## Ba4Zn4N [I4/mmm], neutral interstitial zinc (Zn(i)), relative to the pure elements, supercell of 36 atoms
r2SCAN+D4+SOC results
E_f: 0.48 eV

## Ga2TeS [P63mc], sheet, 1 layer
r2SCAN+D3(BJ) results
remark: doubtful
electron affinity: 3.65 eV